| formula | symmetry | functional | atomic volume [Å³ per atom] |
|---|---|---|---|
| SnAlGe2 | Pmm2 | MACE-MPA-0 (machine-learned potential) | 21.3 |